Simulation summary

At the LAK on r²SCAN geometries level, AlSb (F-43m) with Si replacing 3.12% of the Sb atoms (5.4×10²⁰ cm⁻³) (periodically repeated neutral impurity, at the pure host's r2SCAN+rVV10 lattice constants, SOC not included) (remark: the same calculation in HSE06 missed its lab check) shows a calculated shift in band-gap energy when the undoped host is given as many holes, balanced by a uniform negative background charge of 0.014 eV, a hole optical mass in the jellium-doped pure host at equal carrier density of 0.422 m_e and an unscreened free-carrier plasma energy of the dopant-free host under p-type jellium doping to the same carrier concentration of 1.32 eV.